PBE predicts that TaP2 [I4/mmm] has an a-axis length of 3.278 Å and a cell length c of 8.065 Å. PBE+D3(BJ) predicts that Fe_Mo (site 2 of 2) in ZrNbMo₂S₈ (zirconium niobium molybdenum sulfide) [P3m1, No. 156] (sublattice concentration 1/6) has an a-axis length of 3.284 Å, a cell length c of 23.75 Å, an avg. dopant–NN distance (6 neighbors) of 2.332 Å and a change in average atomic volume of -0.614 %. PBEsol gives Li4CaN2 [I41/amd] an a-axis length of 3.738 Å and a cell length c of 25.31 Å. LDA gives Sn_Zr in Hf₂ZrTi₂N₅ (hafnium zirconium titanium nitride) [R3m, No. 160] (sublattice concentration 1/4) an a-axis length of 3.097 Å, a cell length c of 37.96 Å, an avg. dopant–NN distance (6 neighbors) of 2.251 Å and a change in average atomic volume of 0.826 %.